First-principles data

We ran hybrid DFT (HSE06) on Cu3NbTe2Se2 in Cmm2 and found that its calculated smallest valence-to-conduction band separation at the same k-point is 2.19 eV. When LiAlSe2 in Pna21 is calculated with Boltzmann equation in r2SCAN, the ratio of coherence conductivity κc to total lattice thermal conductivity κL at 300 K (BTE with the r2SCAN functional) is 1.17 %, the κL anisotropy (max/min) at 300 K from the r²SCAN phonon BTE is 1.14, the lattice thermal conductivity along the least conductive direction at 300 K (r2SCAN) is 8.60 W m-1 K-1, the average phonon broadening relative to mode frequency at 300 K from the BTE with the r2SCAN functional is 1.25 % and the κl,avg (300 K, phonon BTE, r2SCAN) is 9.06 W m-1 K-1. We ran r2SCAN with the coupling to phonons on Ti3MoAl2 in P-3m1 and found that its γ (r2SCAN, with SOC correction if any) is 6.58 mJ/(mol K²). We ran hybrid DFT (HSE06) on Sn(SeO3)2 in P21/c (temperature: 300, grain: 50) and found that its κph at 300 K along the most thermally conductive direction, from the BTE at the HSE06 level is 5.24 W m-1 K-1, its average isotopically pure lattice thermal conductivity at 300 K (BTE, HSE06) is 4.21 W m-1 K-1, its proportion of heat-carrying phonon scattering due to 4-phonon interactions at 300 K (Peierls-Boltzmann equation, HSE06 hybrid functional) is 20.7 %, its phonon MFP at 50% of cumulative κL at 300 K from the HSE06 Boltzmann transport equation is 33.5 nm, its BTE-calculated a-axis lattice thermal conductivity κL at T = 300 K at the HSE06 level is 5.23 W m-1 K-1 and its b-axis lattice thermal conductivity at 300 K (HSE06, phonon BTE) is 3.07 W m-1 K-1. We ran DFT (r2SCAN) on Zn2PbSiP4 in I-4 and found that its magnetic moment is 0.00 μB per atom. We ran r2SCAN+rVV10 on NaScSnO4 in Pmc21 and found that its bulk elastic modulus is 131 GPa. We ran Meep, on r2SCAN+U on Ga2VO4 in Imma and found that its WGP extinction ratio at 193 nm is 11.6 dB and its transmission of the wire grid at 193 nm is 51 %. When Pt3Cu4Zn in Pmmm is calculated with DFT (r2SCAN), the mass per unit volume is 14.24 g cm⁻³, the E_coh is 4.53 eV/atom and the electronic density of states at the Fermi level N(EF) is 0.379 per eV per atom. When Sr6MgSn(BO3)6 in R-3 is calculated with DFT (r2SCAN), the largest principal value of the r2SCAN BTE lattice thermal conductivity tensor at 300 K is 2.65 W m-1 K-1. We ran Boltzmann equation in r2SCAN, with Hg's mass set to 114.8 on HgIn4P4S in R3m (temperature: 300, mass of: Hg, mass: 114.8) and found that its off-diagonal share of the phonon thermal conductivity at 300 K from r2SCAN Boltzmann transport with one atomic species assigned a different mass is 1.62 %, its four-phonon contribution to the total scattering rate of heat-carrying phonons at 300 K with one element's mass modified (BTE, r2SCAN) is 26.9 %, its phonon mean free path at 50% cumulative lattice thermal conductivity at 300 K (BTE, r2SCAN, one element's mass changed) is 32.1 nm, its κph,a (300 K, r2SCAN BTE, modified mass for one atomic species) is 6.30 W m-1 K-1, its κL along b at 300 K (r2SCAN, phonon BTE, modified mass for one element) is 6.30 W m-1 K-1 and its r²SCAN Boltzmann transport lattice thermal conductivity κ_lat along c at 300 K with an artificial mass for one element is 2.16 W m-1 K-1. We ran DFT (r2SCAN) on Ti3CAs in Cmcm and found that its λ⟨ω²⟩ (r2SCAN, with any SOC correction) is 407 meV² and its logarithmic average phonon frequency ω_log in r2SCAN, including any spin-orbit correction is 29.7 meV. When Ag3Mo3O9(AsO4) in R-3m is calculated with hybrid DFT (HSE06), the calculated smallest valence-to-conduction band separation at the same k-point is 3.77 eV, the mass per unit volume is 4.16 g cm⁻³ and the formation energy with respect to competing phases is 31 meV atom⁻¹. We ran HSE06 with spin-orbit coupling where it matters, at 300 K on Ag2HgGeTe3S in Cm and found that its density of states effective mass for electrons mde with the HSE06 hybrid functional is 0.15 m0. When Pd9ZnSb2 in P4/mmm is calculated with DFT (r2SCAN), the magnetic moment is 0.00 μB per atom. When Li5Cr2V3O10 in P-1 is calculated with r2SCAN+U, the bulk elastic modulus is 141 GPa. When Zn3MoN4 in Pmn21 is calculated with hybrid DFT (HSE06), the calculated energy gap is 3.40 eV.